Computed values

Q: What does DFT (r2SCAN) give for the Σ3 CSL asymmetric tilt boundary in bcc Mo (GB planes (44-5) and (-2-27), rotation axis [1-10]) (remark: this method missed its lab check)?
A: The grain boundary energy (γ_gb) is 0.95 J/m² and the area-normalized excess volume is 0.09 Å.

Task: estimate the DFT (PBEsol) result for Al (fcc) Σ=3 asymmetric tilt boundary, GB planes (441)/(225), rotation axis [1-10] (remark: the same calculation in r2SCAN missed its lab check).
Answer: GBE (grain boundary energy) 0.234 J/m²

Q: What does RPBE give for the Σ13 (111) twist grain boundary in fcc Rh (remark: the same calculation in r2SCAN missed its lab check)?
A: The GBE (grain boundary energy) is 0.600 J/m².

Task: estimate the DFT (r2SCAN) result for the Σ3 asymmetric tilt grain boundary in face-centred cubic copper that joins an (33-1) plane to an (1 1 13) plane about the [1-10] tilt axis (remark: this method missed its lab check).
Answer: grain boundary energy (γ_gb) 0.575 J/m² and area-normalized excess volume 0.12 Å

Q: What does DFT (PBEsol) give for the Σ83 (119)[1-10] symmetric tilt grain boundary in diamond-cubic Si (remark: not checked against measurements; a lower structure may exist; may depend on the cell's size)?
A: The GBE (grain boundary energy) is 0.506 J/m².

Q: What does RPBE give for the asymmetric 48.2° grain boundary (5 -7 1)/(-1 -1 1) (Σ15) in L12 Al3Lu (remark: not checked against measurements)?
A: The grain boundary energy (γ_gb) is 0.75 J/m².

Task: estimate the RPBE result for CsCl-type RuAl with a Σ33 (225)[1-10] symmetric tilt grain boundary (remark: not checked against measurements; a lower structure may exist).
Answer: GBE (grain boundary energy) 1.244 J/m²

Q: What does DFT (PBEsol) give for the Σ3 (110) twist grain boundary in rock-salt MgO (remark: not checked against measurements)?
A: The GBE (grain boundary energy) is 2.394 J/m².

Q: What does RPBE give for the Σ3 (110)/(114)[1-10] asymmetric tilt grain boundary in fluorite NiSi2 (remark: not checked against measurements)?
A: The GBE (grain boundary energy) is 0.734 J/m².

Q: What does DFT (r2SCAN) give for the (32-53) twin interface in TaN (WC type) (remark: not checked against measurements; a lower structure may exist)?
A: The GBE (grain boundary energy) is 3.325 J/m² and the BFV (boundary free volume per unit area) is 0.63 Å.

Q: What does DFT (PBEsol) give for the (1 -2 11)//(6 1 -11) asymmetric boundary (78°) in Os2Al3-structured Ru2Al3 (remark: not checked against measurements)?
A: The grain boundary energy (γ_gb) is 1.5 J/m².

Task: estimate the hybrid DFT (HSE06) result for the (-112)-oriented twin boundary within monoclinic ZrO2 (remark: not checked against measurements; a lower structure may exist; may depend on the cell's size).
Answer: GBE (grain boundary energy) 1.287 J/m²

Task: estimate the DFT (PBEsol) result for the Σ59 (553)[1-10] symmetric tilt grain boundary in CsCl-type RhAl (remark: not checked against measurements).
Answer: GBE (grain boundary energy) 1.574 J/m²

Q: What does DFT (PBEsol) give for the Σ9 (221)[1-10] symmetric tilt grain boundary in fcc Ag (remark: the same calculation in r2SCAN missed its lab check)?
A: The GBE (grain boundary energy) is 0.569 J/m².

Q: What does DFT (r2SCAN) give for the Σ5 (310)[001] symmetric tilt grain boundary in diamond-cubic C (remark: not checked against measurements)?
A: The GBE (grain boundary energy) is 2.683 J/m² and the BFV (boundary free volume per unit area) is 0.13 Å.

Task: estimate the DFT (r2SCAN) result for the Σ21 (4-21)[11-2] symmetric tilt grain boundary in rock-salt TaC (remark: not checked against measurements).
Answer: grain boundary energy (γ_gb) 2.603 J/m² and area-normalized excess volume 0.45 Å

Task: estimate the DFT (r2SCAN) result for the (10-12)[1-210] symmetric tilt grain boundary in AlB2-type TiB2 (remark: not checked against measurements).
Answer: grain boundary energy (γ_gb) 3.46 J/m² and area-normalized excess volume 0.17 Å

Task: estimate the RPBE result for the Σ9 (221)[1-10] symmetric tilt grain boundary in CsCl-type NiAl (remark: not checked against measurements; a lower structure may exist).
Answer: GBE (grain boundary energy) 0.981 J/m²

Task: estimate the DFT (PBEsol) result for the Σ75 (7-51)[11-2] symmetric tilt grain boundary in rock-salt ZrN (remark: not checked against measurements).
Answer: GBE (grain boundary energy) 2.410 J/m²

Task: estimate the RPBE result for the Σ5 (430)/(100)[001] asymmetric tilt grain boundary in fluorite CoSi2 (remark: not checked against measurements; may include another fault beside the boundary; a lower structure may exist).
Answer: GBE (grain boundary energy) 0.848 J/m²

Q: What does DFT (PBEsol) give for the non-symmetric 96° GB on (1 1 -3)_1/(-1 2 0)_2 in TiSi2 (Strukturbericht C54) (axes labelled so that a < b < c) (remark: not checked against measurements; a lower structure may exist)?
A: The grain boundary energy (γ_gb) is 1.59 J/m².

Task: estimate the DFT (PBEsol) result for the asymmetric 50.1° grain boundary (2 -3 0)/(-2 8 -7) (Σ39) in L12 Ni3Si (remark: not checked against measurements).
Answer: grain boundary energy (γ_gb) 1.52 J/m²

Q: What does DFT (PBEsol) give for the Σ5 (310)[001] symmetric tilt grain boundary in rock-salt TiN (remark: not checked against measurements)?
A: The GBE (grain boundary energy) is 2.095 J/m².

Q: What does RPBE give for the asymmetric 43° grain boundary (-5 -3 4)/(0 -1 3) in θ-CuAl2 (remark: not checked against measurements)?
A: The grain boundary energy (γ_gb) is 0.39 J/m².

Q: What does DFT (r2SCAN) give for the [1-10]-tilt symmetric (118) grain boundary in MoSi2 (C11b structure) (remark: not checked against measurements)?
A: The grain boundary energy (γ_gb) is 2.229 J/m² and the area-normalized excess volume is 0.30 Å.

Q: What does DFT (PBEsol) give for the (21-31) TB in WC (WC type) (remark: not checked against measurements)?
A: The GBE (grain boundary energy) is 3.751 J/m².

Q: What does DFT (PBEsol) give for the Σ79 (10 7 3)[-111] symmetric tilt grain boundary in bcc W (remark: the same calculation in r2SCAN missed its lab check)?
A: The GBE (grain boundary energy) is 2.635 J/m².

Q: What does DFT (r2SCAN) give for the Σ15 (5-12)[11-2] symmetric tilt grain boundary in bcc Fe (remark: this method missed its lab check; r2SCAN probably overstates its magnetism)?
A: The GBE (grain boundary energy) is 1.393 J/m² and the BFV (boundary free volume per unit area) is 0.38 Å.

Task: estimate the DFT (PBEsol) result for the Σ13 (320)[001] symmetric tilt grain boundary in β-Sn (remark: the same calculation in r2SCAN missed its lab check; may depend on the cell's size).
Answer: GBE (grain boundary energy) 0.245 J/m²

Q: What does DFT (r2SCAN) give for the asymmetric 43.2° grain boundary (5 -8 4)/(-10 -2 1) (Σ35) in CsCl-type IrAl (remark: not checked against measurements)?
A: The grain boundary energy (γ_gb) is 1.61 J/m².

Task: estimate the DFT (r2SCAN) result for the Σ89 (994)[1-10] symmetric tilt grain boundary in bcc Ta (remark: this method missed its lab check; may depend on the cell's size).
Answer: GBE (grain boundary energy) 1.370 J/m² and BFV (boundary free volume per unit area) 0.14 Å

Task: estimate the DFT (PBEsol) result for an asymmetric 24° grain boundary in hexagonal close-packed ruthenium with boundary planes (-2 -8 10 5)/(-11 5 6 3) (remark: not checked against measurements).
Answer: grain boundary energy (γ_gb) 2.16 J/m²